Simulation summary

According to r²SCAN, Zr4V3WFe4 (Amm2) has a Zr-projected spin moment magnitude from a calculation with spin-orbit coupling of 0.28 μ_B.
According to r²SCAN+rVV10, CrPoBr (P3m1) has an enthalpy of formation of -0.60 eV per atom.
At the r²SCAN level, TiRhAs (P-62m) shows an absorption cross section per unit volume of a small sphere in water from 400 to 700 nm of 12 μm²/μm³ and an absorption cross section per unit volume of a small sphere in water from 700 to 1350 nm of 4.7 μm²/μm³.
At the r²SCAN level, MgMn4S8 (R-3m) shows a plasma frequency ω_p of 1.59 eV, a r.m.s. Fermi speed of 2.84 ×10⁵ m/s, a bulk resistivity × electron mean free path of 56.6 ×10⁻¹⁶ Ω m², a minimum plasma frequency of 1.05 eV, a plasma frequency along the direction where it is highest of 1.80 eV and a ρλ along the most favorable axis of 45.0 ×10⁻¹⁶ Ω m².
According to r²SCAN+rVV10, Cs2BeHfSe4 (Fddd) has a theoretical spin-orbit-corrected direct band-gap energy of 2.88 eV.
At the r²SCAN+rVV10 level, Rb2TiPoS2 (Cmcm) shows a first-neighbor distance r(Ti–S) of 2.39 Å, a first-neighbor distance r(Ti–Po) of 2.69 Å and a first-neighbor distance r(Rb–S) of 3.35 Å.
At the r²SCAN level, Y3PtAgAuIn3 (P-6) shows a bulk resistivity times mean free path along the axis where the product is largest of 42.2 ×10⁻¹⁶ Ω m².
According to r²SCAN, TaCo2Ir (P4/mmm) has a theoretical SOC-corrected band gap of 0.00 eV.